compound; space group; case; method; remark; result
RuCo2Ni3Al6; P2/m; (100) surface, 12.1 Å film; r2SCAN; doubtful; work function 4.81 eV
Mg6In8Ga; R-3; -; PBEsol; -; "elastic constant C33 60.82 GPa; elastic constant C44 12.57 GPa; Poisson's ratio (Hill average) 0.393; longitudinal speed of sound in a polycrystal 3.231 km/s; transverse speed of sound in a polycrystal 1.357 km/s; elastic Debye temperature 159.5 K"
Ga5InP6; P2; neutral indium on the gallium site (site 1 of 3), 24-atom simulation cell; r2SCAN; -; "mean outward shift of the defect site's first shell of neighbours 0.126 Å; largest shift of a host atom 0.137 Å"
(11-20) HgSnS2 surface; R-3m; 3.6 Å thick; HSE06; -; ionization energy 5.93 eV
Cd2Pb2S3Te; P1; neutral sulfur vacancy (site 2 of 3), 32-atom simulation cell; MN12-SX; doubtful; computed widest gap near the Fermi level 0.655 eV
Ti2GaGe3; Amm2; (110) surface, 7.7 Å film; OFR2; -; density of states within about 0.2 eV of the Fermi level 0.530 states/eV per atom
PbSr2Ba2GeS8; Pm; -; r2SCAN; -; volume 28.2 Å³ per atom
GaSiO3; P-31m; -; r2SCAN; -; formation energy -2.49 eV per atom